Calculated properties

Cd1 F8 H4 Sr1 (F222, #22) | PBEsol | speed of sound (longitudinal, polycrystalline): 4.677 km/s | aggregate shear-wave velocity VS: 2.177 km/s | Debye temperature from elastic constants: 325.5 K
Cr1 N4 Ta4 W3 (I4mm, #107) | PBEsol | speed of sound (longitudinal, polycrystalline): 6.062 km/s | aggregate shear-wave velocity VS: 3.429 km/s | Debye temperature from elastic constants: 497.1 K